Calculated properties

formula	system	method	remark	result
a (001) superlattice of rutile TiO2 and HfO2	1 and 3 cation planes in turn, stress-free, space group Cmmm	r2SCAN+rVV10	not checked against measurements	average bond length dav of Hf 2.077 Å; length of the shortest bond to any hafnium atom 2.055 Å; effective coordination number (ECoN) of Hf 6; greatest distance of any Hf atom from its ideal site 0.03 Å; average bond length dav of Ti 1.980 Å; length of the shortest bond to any titanium atom 1.978 Å
the 180° domain wall on (010) in polar orthorhombic (Pca21) HfO2	with the tetragonal pattern reversed and the polar layers shifted by half a cell, strained across the polar axis by 0% along a and +1.5% along b	r2SCAN+rVV10	-	mean Hf bond length inside a domain 2.150 Å; mean bond length dav of Hf in the domain-wall layer 2.150 Å; mean hafnium bond length at the transition state of the moving domain wall 2.153 Å